Simulation summary

According to HSE06-D3(BJ)//r2SCAN+rVV10, the etch reaction ZnCl2(s) + HI(g) → ZnClI(g) + HCl(g) of bulk ZnCl2 (Pna21) (remark: only r2SCAN+rVV10 has a lab check's verdict) has a ΔE_rxn per atom removed (overall reaction) of 1.32 eV.
At the HSE06-D3(BJ)//r2SCAN+rVV10 level, the reaction Ni* + 2 F* + 2 PMe3(g) → Ni vacancy + NiF2(PMe3)2(g) at a top Ni atom (originally bonded to 5 F) on NiF2(110) (1.20 nm² cell) (remark: not checked against measurements) shows a ΔE_rxn per atom removed (overall reaction) of 2.46 eV.
According to r2SCAN+rVV10, the reaction Ga* + 3 F* + 2 CF3COOH(g) → Ga vacancy + GaF(CF3COO)2(g) + 2 HF(g) at a top Ga atom (originally bonded to 3 F and 2 O) on fluorinated (010)-oriented beta-phase Ga2O3, fluorine areal density 11.6×10¹⁴ cm⁻² (lateral cell area of 1.37 nm²) (remark: this method missed its lab check on which materials etch; the surface is metastable, as it has a lower form) has a ΔE_rxn per atom removed (overall reaction) of 4.53 eV.
At the ωB97M-V//r2SCAN+rVV10 level, the etch reaction ScF3(s) + 2 NMe3(g) → ScF3(NMe3)2(g) of bulk ScF3 (Pm-3m) (remark: only r2SCAN+rVV10 has a lab check's verdict) shows a ΔE_rxn per atom removed (overall reaction) of 0.85 eV.
At the HSE06-D3(BJ)//r2SCAN+rVV10 level, the etch reaction SrF2(s) + 2 PMe3(g) → SrF2(PMe3)2(g) of bulk SrF2 (Fm-3m) (remark: only r2SCAN+rVV10 has a lab check's verdict) shows a ΔE_rxn per atom removed (overall reaction) of 3.05 eV.
According to r2SCAN+rVV10, the reaction Ni* + 2 Cl* + DME(g) → NiCl2(DME)(g) (DME = 1,2-dimethoxyethane) at the added Ni atom (originally bonded to 4 Cl) on NiCl2(10-14) with one added NiCl2 unit (1.44 nm² cell) (remark: not checked against measurements) has a ΔE_rxn per atom removed (overall reaction) of 0.00 eV.
According to ωB97M-V//r2SCAN+rVV10, the reaction Co* + 2 Cl* + Hdmae(g) → Co vacancy + CoCl(dmae)(g) + HCl(g) (dmae = 2-dimethylaminoethoxide) at a top Co atom (originally bonded to 5 Cl) on CoCl2 (10-14) surface (lateral cell area of 1.49 nm²) (remark: r2SCAN+rVV10 missed its lab check on which materials etch; its electronic state is in doubt) has a ΔE_rxn per atom removed (overall reaction) of 3.07 eV.
According to ωB97M-V//r2SCAN+rVV10, the etch reaction AlF3(s) + 2 iPrOH(g) → AlF(OiPr)2(g) + 2 HF(g) of AlF3(s) (R-3c) (remark: only r2SCAN+rVV10 has a lab check's verdict) has a ΔE_rxn per atom removed (overall reaction) of 4.17 eV.
According to r2SCAN+rVV10, the reaction La* + 3 Cl* + DME(g) → La vacancy + LaCl3(DME)(g) (DME = 1,2-dimethoxyethane) at a top La atom (originally bonded to 8 Cl) on LaCl3 (10-10) surface (lateral cell area of 1.96 nm²) (remark: not checked against measurements) has a ΔE_rxn per atom removed (overall reaction) of 3.08 eV.
At the ωB97M-V//r2SCAN+rVV10 level, the reaction Mn* + 2 Cl* + HCOOH(g) → Mn vacancy + MnCl(HCOO)(g) + HCl(g) at a top Mn atom (originally bonded to 5 Cl) on MnCl2 (10-14) surface (lateral cell area of 1.58 nm²) (remark: r2SCAN+rVV10 missed its lab check on which materials etch) shows a ΔE_rxn per atom removed (overall reaction) of 3.25 eV.
According to RPBE//r2SCAN+rVV10, the reaction Al* + 3 F* + 3 H(Me2amd)(g) → Al vacancy + Al(Me2amd)3(g) + 3 HF(g) (Me2amd = N,N'-dimethylacetamidinate) at a top Al atom (originally bonded to 3 F and 3 O) on fluorinated α-Al2O3(0001), with 10.2 F per nm² (in a rebuilt form of the surface, 1.37 nm² cell) (remark: r2SCAN+rVV10 missed its lab check on which materials etch; the surface has many rebuilt forms, and lower ones may exist) has a ΔE_rxn per atom removed (overall reaction) of 4.33 eV.
At the rev-vdW-DF2//r2SCAN+rVV10 level, the reaction Mg* + 2 F* + 2 CH3COOH(g) → Mg vacancy + Mg(CH3COO)2(g) + 2 HF(g) at a top Mg atom (originally bonded to 5 F) on MgF2 (110) surface (lateral cell area of 1.58 nm²) (remark: r2SCAN+rVV10 missed its lab check on which materials etch) shows a ΔE_rxn per atom removed (overall reaction) of 4.66 eV.
At the ωB97M-V//r2SCAN+rVV10 level, the reaction Y* + 3 Hacnac(g) → Y vacancy holding 3 H + Y(acnac)3(g) (acnac = 4-iminopent-2-en-2-olate) at a top Y atom (originally bonded to 5 O) on clean (111) surface of bixbyite Y2O3 (lateral cell area of 1.94 nm²) (remark: r2SCAN+rVV10 missed its lab check on which materials etch) shows a ΔE_rxn per atom removed (overall reaction) of -0.65 eV.
At the HSE06-D3(BJ)//r2SCAN+rVV10 level, the etch reaction ZrO2(s) + 4 iPrOH(g) → Zr(OiPr)4(g) + 2 H2O(g) of ZrO2(s) (P21/c) (remark: only r2SCAN+rVV10 has a lab check's verdict; the last uptake includes an O atom's return to its site) shows a ΔE_rxn per atom removed (overall reaction) of 1.74 eV.
According to r2SCAN+rVV10, the etch reaction ZrF4(s) + 4 iPrOH(g) → Zr(OiPr)4(g) + 4 HF(g) of ZrF4(s) (C2/c) has a ΔE_rxn per atom removed (overall reaction) of 4.43 eV.
At the rev-vdW-DF2//r2SCAN+rVV10 level, the etch reaction MgO(s) + 2 HCl(g) + 2 N2H4(g) → MgCl2(N2H4)2(g) + H2O(g) of MgO(s) (Fm-3m) (remark: only r2SCAN+rVV10 has a lab check's verdict) shows a ΔE_rxn per atom removed (overall reaction) of -1.22 eV.
According to HSE06-D3(BJ)//r2SCAN+rVV10, the etch reaction SnF4(s) + HBr(g) → SnF3Br(g) + HF(g) of bulk SnF4 (I4/mmm) (remark: only r2SCAN+rVV10 has a lab check's verdict) has a ΔE_rxn per atom removed (overall reaction) of 1.03 eV.
According to rev-vdW-DF2//r2SCAN+rVV10, the reaction Hf* + 4 F* + 2 Ga(NMe2)3(g) → HfF2(NMe2)2(g) + 2 GaF(NMe2)2(g) at the added Hf atom (originally bonded to 6 F) on HfF4(100) surface with one added formula unit of HfF4 (lateral cell area of 1.52 nm²) (remark: r2SCAN+rVV10 missed its lab check on which materials etch) has a ΔE_rxn per atom removed (overall reaction) of 2.16 eV.
At the r2SCAN+rVV10 level, the reaction Hf* + 4 F* + 4 CH3SH(g) → Hf vacancy + Hf(SCH3)4(g) + 4 HF(g) at a top Hf atom (originally bonded to 6 F) on HfF4(100) (1.52 nm² cell) (remark: this method missed its lab check on which materials etch) shows a ΔE_rxn per atom removed (overall reaction) of 7.27 eV.
At the r2SCAN+rVV10 level, the reaction Co* + 2 H(Me2amd)(g) → Co vacancy holding 2 H + Co(Me2amd)2(g) (Me2amd = N,N'-dimethylacetamidinate) at a top Co atom (originally bonded to 5 O) on bare CoO(100) (1.42 nm² cell) (remark: this method missed its lab check on which materials etch; a structure isn't fully relaxed; another spin state is close in energy) shows a ΔE_rxn per atom removed (overall reaction) of 0.71 eV.
According to RPBE//r2SCAN+rVV10, the reaction La* + 3 F* + 2 PEt3(g) → La vacancy + LaF3(PEt3)2(g) at a top La atom (originally bonded to 9 F) on LaF3(0001) (1.33 nm² cell) (remark: not checked against measurements) has a ΔE_rxn per atom removed (overall reaction) of 2.21 eV.
At the HSE06-D3(BJ)//r2SCAN+rVV10 level, the etch reaction InF3(s) + Hdmae(g) → InF2(dmae)(g) + HF(g) (dmae = 2-dimethylaminoethoxide) of InF3(s) (R-3c) (remark: only r2SCAN+rVV10 has a lab check's verdict) shows a ΔE_rxn per atom removed (overall reaction) of 2.47 eV.
At the ωB97M-V//r2SCAN+rVV10 level, the etch reaction AgCl(s) + DME(g) → AgCl(DME)(g) (DME = 1,2-dimethoxyethane) of bulk AgCl (Fm-3m) (remark: only r2SCAN+rVV10 has a lab check's verdict) shows a ΔE_rxn per atom removed (overall reaction) of 1.28 eV.
According to HSE06-D3(BJ)//r2SCAN+rVV10, the etch reaction 1/2 La2O3(s) + 3 HCl(g) + TMEDA(g) → LaCl3(TMEDA)(g) + 1.5 H2O(g) (TMEDA = tetramethylethylenediamine) of La2O3(s) (P-3m1) (remark: only r2SCAN+rVV10 has a lab check's verdict) has a ΔE_rxn per atom removed (overall reaction) of -1.62 eV.
According to r2SCAN+rVV10, the reaction Zn* + 2 F* + THF(g) → Zn vacancy + ZnF2(THF)(g) at a top Zn atom (originally bonded to 5 F) on ZnF2 (110) surface (lateral cell area of 1.65 nm²) (remark: not checked against measurements) has a ΔE_rxn per atom removed (overall reaction) of 3.13 eV.
At the HSE06-D3(BJ)//r2SCAN+rVV10 level, the reaction Cu* + Cl* + N2H4(g) → Cu vacancy + CuCl(N2H4)(g) at a top Cu atom (originally bonded to 3 Cl) on CuCl (110) surface (lateral cell area of 1.60 nm²) (remark: not checked against measurements; the whole slab distorted, so it may not be the real surface) shows a ΔE_rxn per atom removed (overall reaction) of 1.18 eV.
At the HSE06-D3(BJ)//r2SCAN+rVV10 level, the etch reaction GaF3(s) + NMe3(g) → GaF3(NMe3)(g) of GaF3(s) (R-3c) (remark: only r2SCAN+rVV10 has a lab check's verdict) shows a ΔE_rxn per atom removed (overall reaction) of 0.65 eV.
According to r2SCAN+rVV10, the etch reaction PdCl2(s) + 2 HI(g) → PdI2(g) + 2 HCl(g) of bulk PdCl2 (Pnnm) (remark: another spin state is close in energy) has a ΔE_rxn per atom removed (overall reaction) of 1.71 eV.
At the RPBE//r2SCAN+rVV10 level, the etch reaction W(s) + 3 CO(g) → W(CO)3(g) of bulk W (Im-3m) (remark: not checked against measurements) shows a ΔE_rxn per atom removed (overall reaction) of 1.02 eV.
According to ωB97M-V//r2SCAN+rVV10, the etch reaction YF3(s) + 2 PMe3(g) → YF3(PMe3)2(g) of YF3(s) (Pnma) (remark: only r2SCAN+rVV10 has a lab check's verdict) has a ΔE_rxn per atom removed (overall reaction) of 2.81 eV.
At the RPBE//r2SCAN+rVV10 level, the etch reaction BaF2(s) + pyridine(g) → BaF2(py)(g) (py = pyridine) of bulk BaF2 (Fm-3m) (remark: only r2SCAN+rVV10 has a lab check's verdict) shows a ΔE_rxn per atom removed (overall reaction) of 2.26 eV.
At the r2SCAN+rVV10 level, the etch reaction Fe(s) + Hhfac(g) → Fe(hfac)(g) + 0.5 H2(g) of bulk Fe (Im-3m) (remark: another spin state is close in energy) shows a ΔE_rxn per atom removed (overall reaction) of 2.74 eV.